First-principles data

Within SevenNet-0 (machine-learned potential), AlCuFe [P4/nmm] is found to have a lowest optical phonon frequency at Γ (imaginary shown as negative) of 111.4 cm-1.
ZnIn2GeO6 [R3] was studied in r2SCAN+D3(BJ), where its lowest optical phonon frequency at Γ (imaginary shown as negative) equals 115.0 cm-1, its average high-frequency dielectric constant equals 4.280, its polarization-averaged long-wavelength refractive index equals 2.069 and its optical birefringence (extraordinary minus ordinary) equals -0.055.
Within DFT (r2SCAN), Pt$_2$Si (diplatinum silicide) [I4/mmm] (under +5.4% shear between [110] and [001]) is found to have a lowest optical phonon frequency at Γ (imaginary shown as negative) of 135.8 cm-1.
Ca2GeSe3 [P-3m1] was studied in PET-OMAD-S (machine-learned potential), where its lowest optical phonon frequency at Γ (imaginary shown as negative) equals 54.02 cm-1.
Zn$_5$Be$_2$S$_5$Te$_2$ [R3m] was studied in DFT-PBEsol, where its lowest optical phonon frequency at Γ (imaginary shown as negative) equals 27.85 cm-1.
Zn$_2$AuTi$_3$ [P4mm] was studied in DFT-PBEsol, where its lowest optical phonon frequency at Γ (imaginary shown as negative) equals 94.94 cm-1, its ρ$_{ph}$(300 K) in the ab plane equals 43.98 μΩ-cm, its c-axis resistivity due to electron-phonon scattering at 300 K equals 722.9 μΩ-cm, its electron-phonon coupling parameter equals 0.265 and its electron MFP at 300 K equals 3.804 nm.
Ga$_5$P$_4$Sb [R3m] (pressure: 6 GPa) was studied in DFT-PBEsol, where its lowest optical phonon frequency at Γ (imaginary shown as negative) equals 33.99 cm-1.
Be$_4$Se$_3$O [P$\bar{4}$3m] (+1% [110] uniaxial strain) was studied in DFT (LDA), where its lowest optical phonon frequency at Γ (imaginary shown as negative) equals 146.0 cm-1, its average high-frequency dielectric constant equals 6.158 and its polarization-averaged long-wavelength refractive index equals 2.482.
CdHg3S2Te2 [Amm2] was studied in DFT (r2SCAN), where its lowest optical phonon frequency at Γ (imaginary shown as negative) equals 14.78 cm-1.
AgScSSe [R3m] was studied in DFT-PBEsol, where its lowest optical phonon frequency at Γ (imaginary shown as negative) equals 62.28 cm-1.
TiZnCu$_2$S$_2$Se$_2$ [Fmm2] was studied in DFT (LDA), where its lowest optical phonon frequency at Γ (imaginary shown as negative) equals 45.66 cm-1.
Within rVV10, La$_2$H$_2$ClI$_3$ [P3m1] is found to have a lowest optical phonon frequency at Γ (imaginary shown as negative) of 19.41 cm-1.